Simulation summary

According to r²SCAN+rVV10, a shorted capacitor of tetragonal (P4mm) PbTiO3 (001) between O-ended IrO2(110) electrodes (11 cation planes thick, ending in TiO2, rutile IrO2 strained to fit the film, abrupt single-domain model, at the interface that the polarization points toward) (remark: not checked against measurements; an electrode reconstructed; the film reconstructed here) has an interfacial Pb–O contact density (Pb in the film, O in the electrode) of 1.3 per nm², a length of the shortest contact between lead in the film and oxygen in the electrode of 2.53 Å, a mean contact distance between the film's lead and the electrode's oxygen atoms of 2.53 Å, an interfacial Pb–Ir contact density (Pb in the film, Ir in the electrode) of 1.3 per nm², a length of the shortest contact between lead in the film and iridium in the electrode of 2.71 Å and a mean contact distance between the film's lead and the electrode's iridium atoms of 2.71 Å.